DFT results

Task: estimate the DFT-LDA result for YZn2Ga2 [I4/mmm].
Answer: theoretical bandgap 0.00 eV

Q: What does HSE give for ordered Rb₂K₀.₅Na₀.₅As [P6̄m2]?
A: The theoretical bandgap is 0.41 eV.

Task: estimate the HSE result for the (1 0 0) surface of U₂W [I4/mmm] (8.5 Å thick layer).
Answer: theoretical bandgap 0.00 eV

Task: estimate the HSE result for SrPt₄P₆ [C2/c].
Answer: theoretical bandgap 0.81 eV

Q: What does GGA-PBEsol give for NaSr₃PbB₃N₆ [R3̄m]?
A: The theoretical bandgap is 1.65 eV.

Task: estimate the HISS result for the (11-20) surface of Mn2AsSb [P-6m2] (5.6 Å film).
Answer: theoretical bandgap 0.00 eV

Q: What does DFT-LDA give for the (0001) surface of C40 TiSi2 [P6222] (10.9 Å film)?
A: The theoretical bandgap is 0.00 eV.
In the lab, bulk TiSi2 (face-centred orthorhombic, Fddd) shows a band gap of 0 eV (a metal, no gap).

Task: estimate the DFT-LDA result for a 2D slab of CaS₂O₆ [R3] (1L).
Answer: theoretical bandgap 6.12 eV

Task: estimate the HSE03+SOC result for the (1 1 0) surface of BaPdZnSb₂ [P4/nmm] (4.8 Å thick layer).
Answer: theoretical bandgap 0.00 eV

Task: estimate the r²SCAN result for Ge4Sn2SeTe5 [Cm].
Answer: theoretical bandgap 0.55 eV

Q: What does GGA-PBEsol give for Y3Au2Zn [P4/mmm]?
A: The theoretical bandgap is 0.00 eV.

Q: What does r²SCAN+rVV10 give for CoSi [C2/m]?
A: The theoretical bandgap is 0.00 eV.

Task: estimate the HSE12s result for ordered Ti₂ZnAl₁.₅Ga₁.₅ [Cm].
Answer: theoretical bandgap 0.00 eV

Q: What does HSE give for a film with its surfaces parallel to the (001) planes of La₂Au₄Ag₃ (about 7 Å thick, orientation given in the ordered crystal's axes, with zinc in place of the outermost gold)?
A: The theoretical bandgap is 0.00 eV.

Q: What does r²SCAN give for the (0 1 0) surface of double perovskite Ca₂ScSbO₆ (8.5 Å thick layer)?
A: The theoretical bandgap is 2.80 eV.

Q: What does DFT-LDA give for the (1 1 0) surface of CaAgGe₂ [Pnma] (9.2 Å thick layer)?
A: The theoretical bandgap is 0.00 eV.